{"formula": "carbon", "sg": "P6_3/mmc", "case": "graphite-type, shear plane (10-10), shear direction [-12-10], all other σij = 0", "xc": "r²SCAN+rVV10", "remark": "past the first instability in r2SCAN+rVV10", "elastic strain energy per atom at a shear strain of 1.4% [meV atom⁻¹]": 2.5, "elastic strain energy per atom at a shear strain of 3.5% [meV atom⁻¹]": 15.3, "elastic strain energy per atom at a shear strain of 7% [meV atom⁻¹]": 61.0, "elastic strain energy per atom at a shear strain of 10.5% [meV atom⁻¹]": 136.5, "elastic strain energy per atom at a shear strain of 14% [meV atom⁻¹]": 240.8, "elastic strain energy per atom at a shear strain of 17.5% [meV atom⁻¹]": 372.2}
{"formula": "GeCl4 + Ga(CH3)3 → GeCl3CH3 + Ga(CH3)2Cl ligand-exchange transition state in the gas phase", "case": "singlet reaction channel", "xc": "ωB97X-D3(BJ)", "bond-forming Ga···Cl distance [Å]": 2.45, "Mayer bond order (MBO) of the Ga–Cl bond being formed": 0.38}
{"formula": "amorphous indium gallium zinc oxide with an atomic ratio of In:Ga:Zn = 1:3:6", "case": "Zn atom (bonded to 5 O; to 4 O without the defect; 3.44 Å from the defect) at an O vacancy (charge +2; the missing O was bonded to 1 In and 3 Zn; nearest metals Zn at 2.0 Å, Zn at 2.0 Å, In at 2.4 Å, Zn at 2.5 Å and Zn at 2.9 Å)", "xc": "HSE06 on r²SCAN geometries", "remark": "such values missed their lab check; a learned potential made the glass", "⁶⁷Zn quadrupolar coupling constant C_Q [MHz]": -17.9}
{"formula": "wz-CdSe (P6_3mc) with 1.39% I substitution on the Se sublattice, 2.4×10²⁰ cm⁻³", "case": "periodic dopant array, charge state q = 0, cell fixed to the undoped r2SCAN+rVV10 lattice, no SOC", "xc": "LAK on r²SCAN geometries", "remark": "the same calculation in HSE06 missed its lab check", "computed Eg(doped) − Eg(undoped), taken between host-like band edges [eV]": 0.007}
{"formula": "beta-Si3N4", "sg": "P63/m", "case": "interstitial Ir, charge -3, atom: N with 4 Si at 1.80 to 1.95 Å, 2.8 Å from the defect", "xc": "PBEsol ΔSCF on r²SCAN geometries", "remark": "such values missed their lab check", "N 1s core-level shift relative to the same site in the perfect crystal [eV]": -2.78, "N 1s core-level binding energy shift relative to the average over N sites in the perfect crystal [eV]": -2.69}
{"formula": "alpha-quartz germanium dioxide", "case": "Hf substituting for Ge (Hf(Ge)), charge +1, spin 1/2, about C1 symmetry, nucleus: O with 2 Ge at 1.75 Å, 2.91 Å from the atom with the most spin", "xc": "HSE06", "oxygen-17 hyperfine interaction tensor eigenvalue closest to zero [MHz]": -3.31, "¹⁷O HFC principal value Aii (second largest in magnitude) [MHz]": -3.35, "¹⁷O HFC principal value Aii (greatest in magnitude) [MHz]": -14.2, "core contribution to the ¹⁷O Fermi contact term [MHz]": 2.75}
{"formula": "rhombohedral lanthanum aluminate", "sg": "R-3c", "case": "Cu substituting for Al (Cu(Al)), N↑ − N↓ equivalent to 1 μB at q = -1 and 0 μB at q = -2", "xc": "r²SCAN + one-dimensional multiphonon theory with HSE06 coupling", "remark": "such values missed their lab check badly, and real capture can be far faster", "electron capture cross section by direct multiphonon emission at 300 K for the defect in charge state -1 [cm²]": 5.4e-17}
{"formula": "amorphous indium gallium zinc oxide with an atomic ratio of In:Ga:Zn = 3:2:1", "case": "O atom (bonded to 2 In, 1 Ga and 1 Zn; 3.52 Å from the defect) at an O vacancy holding one H (charge -1; as H on metal; the missing O was bonded to 2 In and 2 Ga; nearest metals Ga at 1.7 Å, Ga at 1.9 Å, In at 2.9 Å, In at 3.4 Å and In at 3.4 Å)", "xc": "r2SCAN", "remark": "not checked against measurements; a learned potential made the glass; it may ionize in a larger cell; metals trap two of the electrons, and in HSE06 such forms are almost never as stable as charge +1; includes a lasting rearrangement of the glass; without the cell's charged background, about 0.2 eV higher per unit of positive charge; with the core hole its sign may differ", "O 1s binding energy shift without final-state effects, relative to the O average in the defect-free film [eV]": 0.62, "ΔEB(O 1s, initial state) with respect to the same site in the defect-free cell [eV]": 0.16}
{"formula": "Al2O3 on Al0.25Ga0.75N(0001)", "case": "O atom (bonded to 3 Al at 1.78 to 2.05 Å; 2.3 Å from the defect's centre; 3.4 Å into the amorphous Al2O3 from the interface at the Ga face (0001) of Al0.25Ga0.75N) at an O vacancy (charge 0; 2.7 Å into the amorphous Al2O3 from the interface at the Ga face (0001) of Al0.25Ga0.75N) in a stack", "xc": "HSE06 ΔSCF", "remark": "atoms' shifts narrowly missed their lab check; one small model of the interface; the glass has partly ordered; atoms move off their sites", "ΔEB(O 1s) referenced to the average line position inside the a-Al2O3 layer without the defect [eV]": -0.50}
{"formula": "substitutional nitrogen impurity (N_O) in amorphous InGaZnO4", "case": "O site, pre-substitution d(O–Ga) = 1.92 Å, d(O–Zn) = 2.00 Å, d(O–Ga) = 2.11 Å, d(O–In) = 2.25 Å", "xc": "HSE06", "remark": "a learned potential made the glass; not checked against measurements, and a related check on crystals missed; a single hole may be bound too weakly; one site in one model; includes a lasting rearrangement of the glass", "Ec − ε(0/1-) [eV]": 1.31, "ε(0/1-) − Ev [eV]": 1.11}
{"formula": "B on Si's site with added H near the interface of pseudomorphic Si0.75Ge0.25 on Si(001)", "case": "Si0.75Ge0.25 side of interface 1, d = 7.6 Å", "xc": "HISS", "remark": "one site in one model; a metastable level in HSE06; the passivant doesn't stay bonded at the defect; the same calculation in HSE06 missed its lab check", "trap energy ET − EV for the -1/-2 transition, with respect to the Si0.75Ge0.25 valence band [eV]": 0.63}
{"formula": "α-quartz SiO2(10-10) with 7.6 vicinal silanols per nm²", "case": "ordered monolayer of the silanetriol C4H12O3Si (O-H* + R-Si(OH)3 → O-Si(OH)2R* + H2O, R = butyl), areal density 3.82 nm⁻², 1-molecule supercell", "xc": "BEEF-vdW on rev-vdW-DF2 geometries", "remark": "not checked against measurements; the silanes aren't cross-linked", "ΔE_rxn per molecule (vs uncoated surface + gas, negative if favourable) [eV]": -0.57}
{"formula": "β-Ga2O3", "sg": "C2/m", "case": "K on Ga's site, charge +2, spin 2, on the Ga site with 4 O at a mean 1.84 Å, about C1 symmetry, nucleus: Ga with 6 O at 1.87 to 2.10 Å, 5.03 Å from the atom with the most spin", "xc": "DD-PBE0 on HSE06 geometries", "remark": "a lower, rearranged state exists; the ground state is unsure", "nuclear quadrupole coupling constant (NQCC) of gallium-69 [MHz]": -25.1, "Voronoi spin population of the atom [electrons]": -0.011}
{"formula": "AlCl3* → AlCl2* + Cl* on Al/Sc-terminated Al3Sc(111) with 2.5 Me-amd per nm²", "case": "2.03 nm² cell, Me-amd: N,N'-dimethylacetamidinate", "xc": "harmonic transition-state theory on rev-vdW-DF2", "remark": "this method missed its lab check on clean surfaces' barriers; the layer rearranges into a higher form than its reference, and a lower one may exist; the saddle has no imaginary mode on a rigid slab; may be too fast, as any rise to the separated fragments isn't counted", "log10 kf(200 °C) in s⁻¹": 8.4, "log10 kf(300 °C) in s⁻¹": 9.2, "log10 kf(400 °C) in s⁻¹": 9.7}
{"formula": "1.4×10²¹ cm⁻³ Si-doped InAlP2 (P-4m2 host, In-site dopant fraction 12.5%)", "case": "ordered alloy phase, periodic dopants in the neutral charge state, undoped r2SCAN lattice vectors, spin-orbit effects omitted", "xc": "TASK on r²SCAN geometries", "remark": "not checked against measurements", "VBM shift upon doping, with host-core alignment [eV]": -0.084, "band-unfolding weight of the VBM state [%]": 91, "Si character at the top of the valence band [%]": 0.4, "dopant-induced CB edge shift (host-core reference) [eV]": -0.231, "Bloch spectral weight of the CB edge [%]": 90, "fraction of the conduction band edge state on silicon [%]": 9.3}
{"formula": "Si–N bond scission by aqueous HF/H3PO4 in the SiN_x model cluster Si(OH)3-NHSi(OH)3", "case": "1 M pre-complexed etchant, +3 explicit H2O, associative route", "xc": "ωB97M-V/SMD//B3LYP-D4", "remark": "this method missed its lab check; rough, as its top isn't a saddle; ωB97M-V's Si-N barriers are far below those from measured etch rates", "in vacuo electronic energy contribution to the free energy of activation at 25 °C [kJ mol⁻¹]": -50.6, "solvation part of ΔG_act (continuum model, T = 25 °C) [kJ mol⁻¹]": -6.1, "zero-point vibrational energy (ZPVE) contribution to the Gibbs energy of activation at 25 °C [kJ mol⁻¹]": 21.0, "ΔH‡_thermal (25 °C, excl. ZPE) [kJ mol⁻¹]": -5.4, "contribution of the entropy of activation to ΔG‡ at 25 °C (−TΔS‡) [kJ mol⁻¹]": 68.7}
{"formula": "bare Cu(110) surface", "case": "surface Cu atom (bonded to 11 Cu, and to Mo of the adsorbate; 1.1 Å below the adsorbate-free surface's top heavy atom) beside the adsorbed product of the step MoCl5 → MoCl4* + Cl*, adsorbed at an areal density of 0.93/nm²", "xc": "r²SCAN+rVV10", "remark": "the product may have lower forms", "min. Cu-Cu bond distance [Å]": 2.47, "largest bonded Cu–Cu distance [Å]": 2.62, "interatomic distance of the Cu-Mo bond (substrate to adsorbate) [Å]": 2.80}
{"formula": "MgZnO2", "sg": "Pmc21", "case": "Ca on Mg's site, an ordered alloy", "xc": "r²SCAN with HSE06 band edges", "upper limit of the stable charge-state range [e]": 1, "lowest stable charge state q [e]": 0.00}
{"formula": "clean aluminum (111) surface", "case": "ordered monolayer of the phosphonic acid C10H6F17O3P (R-PO(OH)2 → RPO3* + H2, R = 1H,1H,2H,2H-perfluorodecyl), areal density 3.63 nm⁻², 1-molecule supercell", "xc": "rev-vdW-DF2", "remark": "this kind of calculation missed its lab check", "d_SAM (top uncoated-surface atom to top adsorbate atom, excl. H) [Å]": 15.1}
{"formula": "AlN:Te (P63mc, [Te] = 1.3×10²¹ cm⁻³, 2.78% of N sites)", "case": "neutral dopant superlattice, lattice fixed at the undoped r2SCAN value, Cs site, without SOC", "xc": "HSE06 on r²SCAN geometries", "remark": "not checked against measurements; one dopant per cell can't show mixed charge states", "free carriers per dopant in the host bands": 0.00}
{"formula": "diamond cubic Si", "sg": "Fd-3m", "case": "Zn on Si's site next to interstitial Cr, charge 0, spin 2, about Cs symmetry, nucleus: Zn with 4 Si at 2.28 to 2.53 Å and 1 Cr at 2.45 Å, part of the defect, 2.45 Å from the atom with the most spin", "xc": "HSE06", "remark": "the isotropic part lacks core polarization", "a_iso(⁶⁷Zn) [MHz]": -2.10, "⁶⁷Zn dipolar hyperfine coupling T (A∥ = a_iso + 2T) [MHz]": -1.51}
{"formula": "alpha-alumina", "sg": "R-3c", "case": "Ta at an interstitial site (Ta(i)), total spin moment of 2 μB in the -1 charge state and 1 μB in the -2 charge state, with a metastable structure in the -1 charge state", "xc": "HISS", "remark": "one charge is never the lowest (negative U); such values missed their lab check", "E(q = -1, Req of q = -2) − E(q = -1, Req of q = -1) [eV]": 1.27, "Huang-Rhys parameter for charge state -1, from the relaxed geometry of charge state -2": 24, "effective vibrational energy ħΩ of the charge -1 state along the -1/-2 configuration coordinate [meV]": 42, "E(q = -2, Req of q = -1) − E(q = -2, Req of q = -2) [eV]": 1.24, "Huang-Rhys parameter for charge state -2, from the relaxed geometry of charge state -1": 24, "effective vibrational energy ħΩ of the charge -2 state along the -1/-2 configuration coordinate [meV]": 41}
{"formula": "tetragonal strontium titanate", "sg": "I4/mcm", "case": "Os substituting for Ti (Os(Ti)), N↑ − N↓ equivalent to 3 μB at q = +1 and 2 μB at q = 0", "xc": "DD-r²SCAN", "remark": "depends on the cell's size; may include a distortion of the host itself; such values missed their lab check", "vertical emission energy for recombination of a conduction band electron with the defect in charge state +1 [eV]": 0.11, "vertical photoionization energy for electron emission from charge state 0 [eV]": 1.78, "vertical photoluminescence energy for hole capture at charge 0 [eV]": 1.97, "E_abs for hole photoemission to the valence band from q = +1 (vertical) [eV]": 3.64}
{"formula": "amorphous In-Ga mixed oxide with a molar In-to-Ga ratio of 1:1", "case": "O atom (bonded to 3 Ga; 3.72 Å from the defect) at an O vacancy with one H 3.7 Å away (charge -1; as H on metal; the missing O was bonded to 1 In and 2 Ga; the metals nearest to the vacant site are In at 1.5 Å, In at 2.0 Å, In at 2.4 Å, In at 3.3 Å and Ga at 3.3 Å)", "xc": "r2SCAN", "remark": "not checked against measurements; a learned potential made the glass; it may ionize in a larger cell; metals trap two of the electrons, and in HSE06 such forms are almost never as stable as charge +1; without the cell's charged background, about 0.2 eV higher per unit of positive charge; with the core hole its sign may differ", "O 1s binding energy shift without final-state effects, relative to the O average in the defect-free film [eV]": 0.13, "ΔEB(O 1s, initial state) with respect to the same site in the defect-free cell [eV]": 0.02}